indium(I) tetrafluoroborate (InBF4) [Pbcn, No. 60]; HSE06; calculated smallest direct band-gap energy E_g,dir: 5.51 eV
Tl2I4O3 [P-1, No. 2]; r2SCAN+rVV10; mass density: 6.26 g/cc; formation energy ΔE_cp relative to the most competing phases: 60 meV atom⁻¹; cohesive energy (E_coh): 2.56 eV/atom